DFT results

At the DFT-r2SCAN level, the C interstitial in monoclinic HfO2 (M_tot = 0 μ_B at q = 0, M_tot = 1 μ_B at q = -1, metastable state at q = -1) (remark: a lower electronic state was found; one charge is never the lowest (negative U); such energies were too low in their lab check) shows an E_opt (vertical), electron photoionization to the conduction band from charge -1 of 2.81 eV.